PBE+D3(BJ) run on Nb2SSe3 (space group P3m1) finished: density = 6.118 g/cm³, mean distance to the nearest neighbour = 2.549 Å, lattice constant a = 3.390 Å, lattice constant c = 12.40 Å, mean distance from the Nb site to its 6 nearest neighbours = 2.561 Å
PBE run on orthorhombic In4AlSb4As (space group #44) finished: density = 5.157 g/cm³, mean distance to the nearest neighbour = 2.774 Å, lattice constant a = 4.574 Å, lattice constant b = 4.575 Å, lattice constant c = 32.26 Å, mean distance from the Sb site to its 4 nearest neighbours = 2.819 Å